AlGeO3 (space group P-31m), gap: HSE06, wavelength: 171, thickness: 500 by r2SCAN with independent particles and HSE06's gap, where absorption reaches 1 per μm => photon energy at which absorption reaches 1 per μm 5.07 eV
Fe2O(PO4) (space group C2/c), gap: HSE06, wavelength: 589, thickness: 200 by r2SCAN+U with independent particles and HSE06's gap, where absorption reaches 1 per μm (remark: by direct transitions alone, 0.15 eV above the indirect gap) => photon energy at which absorption reaches 1 per μm 0.97 eV
LuAG (LuAG), gap: G0W0, wavelength: 193, thickness: 500 by r2SCAN with independent particles and G0W0's gap, where absorption reaches 1 per μm (remark: 0.56 eV above the gap) => photon energy at which absorption reaches 1 per μm 8.28 eV
inverse trirutile Cr2WO6 (space group P42/mnm) by r2SCAN+U with independent particles and r2SCAN+U's gap, where absorption reaches 1 per μm (remark: by direct transitions alone, 0.62 eV above the indirect gap) => photon energy at which absorption reaches 1 per μm 2.40 eV
rhombohedral bismuth ferrite (space group R3c), gap: G0W0, wavelength: 193, thickness: 500 by r2SCAN with independent particles and G0W0's gap, where absorption reaches 1 per μm (remark: by direct transitions alone, 0.14 eV above the indirect gap) => photon energy at which absorption reaches 1 per μm 2.99 eV
orthorhombic CaTiO3 (space group Pnma) by r2SCAN with independent particles and HSE06's gap, where absorption reaches 1 per μm => photon energy at which absorption reaches 1 per μm 3.99 eV
CaBiTaO5 (space group P21), gap: HSE06, wavelength: 589, thickness: 500 by r2SCAN with independent particles and HSE06's gap, where absorption reaches 1 per μm (remark: by direct transitions alone, 0.11 eV above the indirect gap) => photon energy at which absorption reaches 1 per μm 4.57 eV
pyrochlore Y2Hf2O7 (space group Fd-3m), gap: own, wavelength: 589, thickness: 500 by r2SCAN with independent particles and PBE0's gap, where absorption reaches 1 per μm (remark: 0.90 eV above the gap) => photon energy at which absorption reaches 1 per μm 6.44 eV
orthorhombic tin monoselenide (space group Pnma), gap: HSE06, wavelength: 589, thickness: 500 by r2SCAN+rVV10 with independent particles and HSE06's gap, where absorption reaches 1 per μm (remark: by direct transitions alone, 0.36 eV above the indirect gap) => photon energy at which absorption reaches 1 per μm 1.40 eV
distorted infinite-layer CaFeO2, gap: own, wavelength: 589, thickness: 500 by r2SCAN+U with independent particles and r2SCAN+U's gap, where absorption reaches 1 per μm (remark: by direct transitions alone, 0.12 eV above the indirect gap) => photon energy at which absorption reaches 1 per μm 2.41 eV
CuCdAlTe3 (space group Cm) by r2SCAN with independent particles and HSE06's gap, where absorption reaches 1 per μm => photon energy at which absorption reaches 1 per μm 1.72 eV
BeAl2SiN4 (space group Pc) by r2SCAN+rVV10 with independent particles and HSE06's gap, where absorption reaches 1 per μm (remark: by direct transitions alone, 0.19 eV above the indirect gap) => photon energy at which absorption reaches 1 per μm 6.61 eV
strontium gallium tantalate (Sr2GaTaO6) (space group I4/m), gap: HSE06, wavelength: 589, thickness: 500 by r2SCAN with independent particles and HSE06's gap, where absorption reaches 1 per μm => photon energy at which absorption reaches 1 per μm 5.92 eV
Cu5O2(AsO4)2 (space group P-1), gap: own, wavelength: 589, thickness: 30 by r2SCAN+U with independent particles and r2SCAN+U's gap, where absorption reaches 1 per μm => photon energy at which absorption reaches 1 per μm 2.10 eV
GeTe3 (space group P21/c), gap: own, wavelength: 589, thickness: 500 by r2SCAN with independent particles and HSEsol's gap, where absorption reaches 1 per μm (remark: by direct transitions alone, 0.21 eV above the indirect gap) => photon energy at which absorption reaches 1 per μm 0.88 eV
KAlTe2 (space group I4/mcm), gap: HSE06, wavelength: 589, thickness: 500 by r2SCAN with independent particles and HSE06's gap, where absorption reaches 1 per μm (remark: 0.67 eV above the gap) => photon energy at which absorption reaches 1 per μm 3.23 eV
Ag2CdSiTe4 (space group I-42m) by r2SCAN with independent particles and HSE06's gap, where absorption reaches 1 per μm => photon energy at which absorption reaches 1 per μm 1.33 eV
stannite CuZn2GaSe4 (space group I-42m), gap: HSE06, wavelength: 589, thickness: 500 by r2SCAN with independent particles and HSE06's gap, where absorption reaches 1 per μm => photon energy at which absorption reaches 1 per μm 1.88 eV
ordered Sb2Te1.5S1.5 (space group Pmc21) by r2SCAN with independent particles and HSE06's gap, where absorption reaches 1 per μm (remark: by direct transitions alone, 0.29 eV above the indirect gap) => photon energy at which absorption reaches 1 per μm 0.97 eV
HgIn4P4S (space group R3m) by r2SCAN+rVV10 with independent particles and HSE06's gap, where absorption reaches 1 per μm => photon energy at which absorption reaches 1 per μm 1.26 eV
V4O5(PO4)2 (space group P1), gap: HSE06, wavelength: 365, thickness: 500 by r2SCAN+U with independent particles and HSE06's gap, where absorption reaches 1 per μm (remark: by direct transitions alone, 0.10 eV above the indirect gap) => photon energy at which absorption reaches 1 per μm 2.73 eV
brownmillerite-type Sr2In2O5 by an independent-particle absorption spectrum (r2SCAN, shifted to HSE06's gap) (remark: 1.08 eV above the gap) => photon energy at which absorption reaches 1 per μm 3.39 eV
CuAu-I ordered In0.5Ga0.5As (space group P-4m2) by r2SCAN+rVV10 with independent particles and HSE06's gap, where absorption reaches 1 per μm => photon energy at which absorption reaches 1 per μm 0.81 eV
ordered CdSnAs0.5P1.5 (space group C2) by r2SCAN with independent particles and HSE06's gap, where absorption reaches 1 per μm => photon energy at which absorption reaches 1 per μm 1.10 eV
GaAl3N4 (space group Pm) by r2SCAN with independent particles and HSE06's gap, where absorption reaches 1 per μm => photon energy at which absorption reaches 1 per μm 4.98 eV
NiAs2O4 (space group P42/mbc) by r2SCAN+U with independent particles and r2SCAN+U's gap, where absorption reaches 1 per μm (remark: by direct transitions alone, 0.37 eV above the indirect gap) => photon energy at which absorption reaches 1 per μm 3.54 eV
ordered Mg0.5Zn0.5O (space group P3m1) by r2SCAN with independent particles and HSE06's gap, where absorption reaches 1 per μm => photon energy at which absorption reaches 1 per μm 3.54 eV
Gd4Mo4O11 (space group Pbam) by r2SCAN+U with independent particles and r2SCAN+U's gap, where absorption reaches 1 per μm (remark: by direct transitions alone, 0.30 eV above the indirect gap) => photon energy at which absorption reaches 1 per μm 1.78 eV
ZnSn3Nb2O9 (space group Cm), gap: HSE06, wavelength: 589, thickness: 500 by r2SCAN with independent particles and HSE06's gap, where absorption reaches 1 per μm (remark: by direct transitions alone, 0.69 eV above the indirect gap) => photon energy at which absorption reaches 1 per μm 3.24 eV
Li3YS3 (space group R-3), gap: G0W0, wavelength: 193, thickness: 500 by r2SCAN with independent particles and G0W0's gap, where absorption reaches 1 per μm (remark: by direct transitions alone, 0.34 eV above the indirect gap) => photon energy at which absorption reaches 1 per μm 5.19 eV
PtCrSbO6 (space group P21), gap: own, wavelength: 589, thickness: 50 by r2SCAN+U with independent particles and r2SCAN+U's gap, where absorption reaches 1 per μm (remark: by direct transitions alone, 0.12 eV above the indirect gap) => photon energy at which absorption reaches 1 per μm 1.26 eV
Ga2SnTe (space group I-42d), gap: HSE06, wavelength: 193, thickness: 500 by r2SCAN+rVV10 with independent particles and HSE06's gap, where absorption reaches 1 per μm => photon energy at which absorption reaches 1 per μm 0.81 eV